We ran HSE06 on r2SCAN geometries on the recoil ejection of HfF from the surface of fluorinated (-111)-oriented surface of monoclinic-phase HfO2 with fluorine at 18.3 atoms per square nanometre (kick along the outward normal to the group HfF as a whole, which has 3 Hf-O and 4 Hf-F bonds to the surface and whose Hf lies 1.78 Å below the highest atom, 1.31 nm² cell at 0 K) (remark: not checked against measurements) and found that its frozen-atom removal energy (to take neutral HfF far away with every atom frozen) is 20.13 eV.

When the recoil ejection of H from the surface of hydroxylated α-Al2O3 (0001) slab with 15.3 bridging OH per square nanometre (kick along the outward normal to the H atom, which has 1 H-O bond to the surface and is outermost, 1.37 nm² cell at 0 K) is calculated with DFT (r2SCAN) (remark: not checked against measurements), the frozen-atom removal energy (to take neutral H far away with every atom frozen) is 5.01 eV.

When the recoil ejection of In from the surface of a-InGaZnO4 with each replaced O exchanged for 2 F, 7.7 per nm², starting from the bare surface (kick along the outward normal to the In atom, which has 2 In-O and 4 In-F bonds to the surface and lies 1.78 Å below the highest atom, 1.16 nm² cell at 0 K) is calculated with HSE06 on r2SCAN geometries (remark: not checked against measurements; a learned potential made the glass), the frozen-atom removal energy (to take neutral In far away with every atom frozen) is 14.31 eV.

When the recoil ejection of W from the surface of initially clean W(110) surface with Cl at a coverage of 4.7 × 10¹⁴ cm⁻² (kick along the outward normal to the W atom, which has 10 W-W and 2 W-Cl bonds to the surface and lies 1.83 Å below the highest atom, 0.85 nm² cell at 0 K) is calculated with RPBE on r2SCAN geometries (remark: the same calculation in r2SCAN missed its lab check on differences between elements' cohesive energies; the free atom's calculated spin isn't the real one's), the frozen-atom removal energy (to take neutral W far away with every atom frozen) is 8.63 eV.

We ran r2SCAN+rVV10 on r2SCAN geometries on the recoil ejection of F from the surface of (111)-oriented Si slab terminated with one Cl per top atom and then given 0.9 F-for-Cl substitutions per nm² (kick along the outward normal to the F atom, which has 1 F-Si bond to the surface and lies 0.46 Å below the highest atom, 1.15 nm² cell at 0 K) (remark: the same calculation in r2SCAN missed its lab check on differences between elements' cohesive energies) and found that its frozen-atom removal energy (to take neutral F far away with every atom frozen) is 5.79 eV.

When the recoil ejection of Cl from the surface of initially bare Ru(0001), then modified (added Cl: 15.9 per nm²) (kick along the outward normal to the Cl atom, which has 1 Cl-Ru bond to the surface and is outermost, 0.76 nm² cell at 0 K) is calculated with r2SCAN+rVV10 on r2SCAN geometries (remark: the same calculation in r2SCAN missed its lab check on differences between elements' cohesive energies), the frozen-atom removal energy (to take neutral Cl far away with every atom frozen) is 2.85 eV.

When the recoil ejection of H from the surface of GaN(0001), with H on three in four of the top Ga atoms (kick along the outward normal to the H atom, which has 1 H-Ga bond to the surface and is outermost, 1.05 nm² cell at 0 K) is calculated with r2SCAN+rVV10 on r2SCAN geometries (remark: not checked against measurements), the frozen-atom removal energy (to take neutral H far away with every atom frozen) is 3.54 eV.

We ran DFT (r2SCAN) on the recoil ejection of TiCl from the surface of (100) surface of TiN, initially bare, with 2.8 chlorine atoms added per square nanometer (kick along the outward normal to the group TiCl as a whole, which has 5 Ti-N bonds to the surface and whose Ti lies 2.31 Å below the highest atom, 0.71 nm² cell at 0 K) (remark: not checked against measurements) and found that its frozen-atom removal energy (to take neutral TiCl far away with every atom frozen) is 8.09 eV.

We ran PBEsol on r2SCAN geometries on the recoil ejection of Ge from the surface of hydrogen-terminated germanium (100) in the 2×1 reconstruction (one H at each end of every dimer) (kick along the outward normal to the Ge atom, which has 4 Ge-Ge bonds to the surface and lies 2.72 Å below the highest atom, 1.28 nm² cell at 0 K) (remark: the same calculation in r2SCAN missed its lab check on differences between elements' cohesive energies) and found that its frozen-atom removal energy (to take neutral Ge far away with every atom frozen) is 7.64 eV.

When the recoil ejection of S from the surface of initially bare Cu(110), then modified (added S: 8.4 per nm²) (kick along the outward normal to the S atom, which has 4 S-Cu bonds to the surface and is outermost, 0.72 nm² cell at 0 K) is calculated with DFT (r2SCAN) (remark: this method missed its lab check on differences between elements' cohesive energies), the frozen-atom removal energy (to take neutral S far away with every atom frozen) is 4.87 eV.

When the recoil ejection of Ge from the surface of Si0.5Ge0.5(100)-(2×1), with one H on each dimer atom, then modified (H replaced by F: 4.9 per nm²) (kick along the outward normal to the Ge atom, which has 2 Ge-Si and 1 Ge-Ge bonds to the surface and lies 2.62 Å below the highest atom, 1.22 nm² cell at 0 K) is calculated with DFT (r2SCAN) (remark: not checked against measurements), the frozen-atom removal energy (to take neutral Ge far away with every atom frozen) is 5.70 eV.

When the recoil ejection of Mo from the surface of bare Mo(211) slab (kick along the outward normal to the Mo atom, which has 12 Mo-Mo bonds to the surface and lies 1.05 Å below the highest atom, 0.97 nm² cell at 0 K) is calculated with RPBE on r2SCAN geometries (remark: the same calculation in r2SCAN missed its lab check on differences between elements' cohesive energies), the frozen-atom removal energy (to take neutral Mo far away with every atom frozen) is 7.93 eV.

We ran HSE06 on r2SCAN geometries on the recoil ejection of H2O from the surface of SiO2 (α-cristobalite) (101) having 4.9 F per nm², with HF added at 1.2 per nm² (kick along the outward normal to the group H2O as a whole, which has no covalent bonds to the surface and whose O lies 0.46 Å below the highest atom, 1.63 nm² cell at 0 K) (remark: not checked against measurements) and found that its frozen-atom removal energy (to take neutral H2O far away with every atom frozen) is 0.15 eV.

When the recoil ejection of F from the surface of initially clean Al(110) surface with F at a coverage of 17.8 × 10¹⁴ cm⁻² (kick along the outward normal to the F atom, which has 2 F-Al bonds to the surface and is outermost, 0.90 nm² cell at 0 K) is calculated with RPBE on r2SCAN geometries (remark: the same calculation in r2SCAN missed its lab check on differences between elements' cohesive energies), the frozen-atom removal energy (to take neutral F far away with every atom frozen) is 7.38 eV.